r2SCAN meta-GGA gives Lu6Mo2Fe9Al [P-3m1] a magnetic moment of 0.00 Bohr magnetons per atom. r2SCANh predicts that niobium dioxide [P-1, No. 2] (remark: the magnetic order is undecided) has a magnetic moment of 0.04 Bohr magnetons per atom. r2SCAN+rVV10 predicts that CoNi2Zn2P2S2 [R-3m, No. 166] (remark: the magnetic order is undecided) has a magnetic moment of 0.00 Bohr magnetons per atom. r2SCAN+U gives FeTcO3 [P-1, No. 2] (remark: the magnetic order is undecided) a magnetic moment of 0.00 Bohr magnetons per atom. r2SCAN meta-GGA predicts that W3Ni [Pm-3n, No. 223] has a magnetic moment of 0.00 Bohr magnetons per atom. r2SCAN meta-GGA gives InMo3N5 [P-1, No. 2] a magnetic moment of 0.00 Bohr magnetons per atom. r2SCAN meta-GGA gives aluminium sulfide [Pbcn, No. 60] a magnetic moment of 0.00 Bohr magnetons per atom. r2SCAN+U gives SrRuO(O2)2 [P4/mcc, No. 124] a magnetic moment of 0.00 Bohr magnetons per atom.